DFT results

Task: estimate the LAK result for intermetallic Ta2W4Mo (#166) (remark: doubtful: it includes the strain energy of another functional's geometry).
Answer: formation enthalpy -0.11 eV atom⁻¹

Q: What does PET-OMat-S (machine-learned potential) give for intermetallic IrNi2Cu2Al5 (#99)?
A: The formation enthalpy is -0.53 eV atom⁻¹.